First-principles data

| crystal | symmetry | functional | density of states within about 0.2 eV of the Fermi energy [states/eV per atom] |
|---|---|---|---|
| NbO | Pm-3m | PBEsol | 0.373 |
| Mg2LaRh | Cmcm, No. 63 | PBEsol | 0.641 |